Calculated properties

## CsKO (space group F-43m)
PBE+D3(BJ) results
electron effective mass m*: 0.38 m0

## indium gallium sulfide (InGaS2), free-standing 2D crystal, biaxial in-plane strain ε = +0.5%
DFT (PBEsol) results
electron effective mass m*: 0.21 m0

## zirconium titanium oxide (ZrTi3O8) (space group C222, #21), +1% [001] uniaxial strain
DFT (PBE) results
electron effective mass m*: 0.69 m0

## Ge3Si3N8 (space group Pm, #6), (100) plane strained biaxially by +2.4%
PBE+D3(BJ) results
electron effective mass m*: 0.37 m0

## BaPbHf2O6 (space group P4/mmm), -3% biaxial strain in the (001) plane, other dimensions held
DFT (PBE) results
electron effective mass m*: 0.70 m0

## Ba2SrTi3O9 (space group Pmm2), +3% shear strain between [100] and [001]
DFT (PBE) results
remark: doubtful: the cells may differ in a second way, such as a distortion that only some of them made, so their differences needn't come from the stated change
electron effective mass m*: 0.76 m0

## InGaAl2AsP2Sb (space group Pm, #6), sheared by +0.75% between the [001] and [010] axes
WC results
remark: doubtful: the gap is so narrow that the bands may be inverted
electron effective mass m*: 0.12 m0

## Ga5P2As2Sb (space group Imm2, #44)
WC results
electron effective mass m*: 0.05 m0